PBE+D3(BJ) run on hexagonal SbVSe4 (P-6m2), (0001)-plane biaxial strain: +1% finished: electronic DOS in a window of about ±0.2 eV centered on the Fermi energy = 0.449 states/eV per atom, spin polarization near the Fermi level = -17.70 %, maximum site-projected spin moment = 0.985 μ_B, E_strained − E_unstrained = 1.817 meV/atom, average in-plane stress (σxx + σyy)/2 (tensile > 0) = 1.135 GPa
SevenNet-0 (machine-learned potential) run on CuCrTe2 (P-4m2) finished: bulk modulus B = 46 GPa
PBE run on monoclinic ordered Ta1.5Nb0.5O5 (Pm), applied [100]–[001] shear of +4.5% (remark: doubtful: the differences between the cells may be largely numerical noise or rounding) finished: effective mass of electrons = 0.65 m₀
PW91 run on cubic perovskite barium titanate finished: arithmetic mean of the Voigt and Reuss shear moduli = 107.3 GPa, aggregate Young's modulus Y (VRH) = 264.8 GPa, C11 = 286.0 GPa, C12 = 106.4 GPa, C44 = 120.8 GPa; vs expt.: Young's modulus = 120 GPa (cubic, ceramic, above Tc), C11 = 214 GPa (cubic), C12 = 140 GPa (cubic), C44 = 108 GPa (cubic, single crystal, paraelectric phase); BaTiO3 (tetragonal, P4mm): shear modulus = 67 GPa (polycrystal, 293 K)